DFT results

Q: What does r2SCAN+D3(BJ)-ATM give for an oxygen dopant on a nitrogen site (site 3 of 4) in ordered W₀.₅Mo₀.₅N (P3m1, trigonal) (1 of 16 replaced)?
A: The energy of substitution is -0.97 eV.

Task: estimate the optB88-vdW result for CuZrSiAs (1 0 0) (P4/nmm, tetragonal) (7.3 Å thick film).
Answer: electronic density of states near the Fermi level (within about 0.2 eV) 0.520 states/eV per atom

Task: estimate the DFT (LDA) result for a two-dimensional structure of Ge₂PBr (Pmn2₁, orthorhombic) (number of layers: 1).
Answer: cleavage energy E_cl 0.22 J/m2

Q: What does vdW-DF-cx give for Si₉C₈As (R3m, rhombohedral) (far configuration) (remark: doubtful: it includes the strain energy of another functional's geometry)?
A: The pair interaction energy E_int (negative values indicate attraction) is -1.066 eV.